DFT results

Compound & Space group & Method & Result \\
\hline
orthorhombic SrMgPdGa$_2$ & Imm2 & DFT-r2SCAN & mean Bader basin volume (Sr) 19.5 Å³; mean Bader basin volume (Mg) 7.3 Å³; mean Bader basin volume (Pd) 29.8 Å³; mean Bader basin volume (Ga) 25.4 Å³ \\
tetragonal V$_5$CrMn$_4$ & P4/mmm & DFT-r2SCAN & mean Bader basin volume (V) 11.4 Å³; mean Bader basin volume (Cr) 13.9 Å³; mean Bader basin volume (Mn) 14.7 Å³ \\
Ni2GaGe & P21 & DFT-r2SCAN & mean Bader basin volume (Ni) 11.8 Å³; mean Bader basin volume (Ga) 12.1 Å³; mean Bader basin volume (Ge) 13.8 Å³ \\
monoclinic PdGaSn$_3$ & C2/m & DFT-r2SCAN & mean Bader basin volume (Pd) 20.6 Å³; mean Bader basin volume (Ga) 18.6 Å³; mean Bader basin volume (Sn) 25.5 Å³ \\
tetragonal Sc$_4$Ru$_5$Ga & P4/mmm & DFT-r2SCAN & mean Bader basin volume (Sc) 9.9 Å³; mean Bader basin volume (Ru) 21.1 Å³; mean Bader basin volume (Ga) 12.1 Å³ \\
rhombohedral CsLiAuSb & R3m & r2SCAN+rVV10 & mean Bader basin volume (Cs) 43.1 Å³; mean Bader basin volume (Li) 4.0 Å³; mean Bader basin volume (Au) 33.5 Å³; mean Bader basin volume (Sb) 43.9 Å³ \\
tetragonal Sr$_2$YCu$_2$NbO$_8$ & P4/mmm & DFT-r2SCAN & mean Bader basin volume (Sr) 16.6 Å³; mean Bader basin volume (Y) 12.0 Å³; mean Bader basin volume (Cu) 9.5 Å³; mean Bader basin volume (Nb) 8.4 Å³; mean Bader basin volume (O) 12.7 Å³ \\
rhombohedral Pt$_3$AuB & R-3m & DFT-r2SCAN & mean Bader basin volume (Pt) 16.4 Å³; mean Bader basin volume (Au) 17.8 Å³; mean Bader basin volume (B) 5.7 Å³ \\
orthorhombic Sc$_2$Mg$_3$Hf$_2$ & Cmmm & DFT-r2SCAN & mean Bader basin volume (Sc) 15.2 Å³; mean Bader basin volume (Mg) 22.4 Å³; mean Bader basin volume (Hf) 33.1 Å³ \\
rhombohedral La$_3$Ni$_7$Pd$_2$ & R-3m & DFT-r2SCAN & mean Bader basin volume (La) 19.6 Å³; mean Bader basin volume (Ni) 14.0 Å³; mean Bader basin volume (Pd) 17.1 Å³ \\
orthorhombic Hf$_2$Cu$_2$Al$_3$ & Cmcm & DFT-r2SCAN & mean Bader basin volume (Hf) 16.2 Å³; mean Bader basin volume (Cu) 17.2 Å³; mean Bader basin volume (Al) 15.3 Å³ \\
β-plumbous oxide & Pbcm & r2SCAN+rVV10 & mean Bader basin volume (Pb) 24.8 Å³; mean Bader basin volume (O) 13.6 Å³ \\
tetragonal In$_2$VF$_4$ & I4/mmm & r2SCAN+U & mean Bader basin volume (In) 26.5 Å³; mean Bader basin volume (V) 9.8 Å³; mean Bader basin volume (F) 13.9 Å³ \\
hexagonal strontium chloride hydroxide & P6$_3$mc & DFT-r2SCAN & mean Bader basin volume (Sr) 18.2 Å³; mean Bader basin volume (O) 19.1 Å³; mean Bader basin volume (H) 2.9 Å³; mean Bader basin volume (Cl) 33.8 Å³ \\
C20H14Te2 & C2/c & r2SCAN+rVV10 & mean Bader basin volume (C) 11.1 Å³; mean Bader basin volume (H) 6.7 Å³; mean Bader basin volume (Te) 38.5 Å³ \\
CuP3O8 & C2/m & DFT-r2SCAN & mean Bader basin volume (Cu) 20.4 Å³; mean Bader basin volume (P) 2.7 Å³; mean Bader basin volume (O) 14.1 Å³ \\
monoclinic Li$_4$Mn$_3$Cr(PO$_4$)$_4$ & Pm & r2SCAN+U & mean Bader basin volume (Li) 3.2 Å³; mean Bader basin volume (Mn) 10.4 Å³; mean Bader basin volume (Cr) 10.8 Å³; mean Bader basin volume (P) 2.8 Å³; mean Bader basin volume (O) 14.7 Å³ \\
triclinic C$_8$H$_7$N$_3$O$_3$S & P-1 & r2SCAN+rVV10 & mean Bader basin volume (C) 7.9 Å³; mean Bader basin volume (H) 6.2 Å³; mean Bader basin volume (O) 16.1 Å³; mean Bader basin volume (N) 13.6 Å³; mean Bader basin volume (S) 20.8 Å³ \\
orthorhombic SrMn$_2$O$_4$ & Pmmn & r2SCAN+U & mean Bader basin volume (Sr) 18.0 Å³; mean Bader basin volume (Mn) 8.3 Å³; mean Bader basin volume (O) 14.6 Å³ \\
Ca6Bi3P & C2/m & r2SCAN+rVV10 & mean Bader basin volume (Ca) 17.1 Å³; mean Bader basin volume (Bi) 66.5 Å³; mean Bader basin volume (P) 44.7 Å³ \\
orthorhombic Er$_3$GaS$_6$ & Cmc2$_1$ & DFT-r2SCAN & mean Bader basin volume (Er) 15.0 Å³; mean Bader basin volume (Ga) 12.7 Å³; mean Bader basin volume (S) 27.4 Å³ \\
C20H14O2S2 & C2/c & r2SCAN+rVV10 & mean Bader basin volume (C) 10.3 Å³; mean Bader basin volume (H) 6.6 Å³; mean Bader basin volume (O) 16.4 Å³; mean Bader basin volume (S) 21.8 Å³ \\
monoclinic Rb$_2$Na(O$_2$)$_4$ & C2/m & DFT-r2SCAN & mean Bader basin volume (Rb) 25.1 Å³; mean Bader basin volume (Na) 8.4 Å³; mean Bader basin volume (O) 16.0 Å³ \\
triclinic tellurium(II) bromide & P1 & r2SCAN+rVV10 & mean Bader basin volume (Te) 27.2 Å³; mean Bader basin volume (Br) 35.8 Å³ \\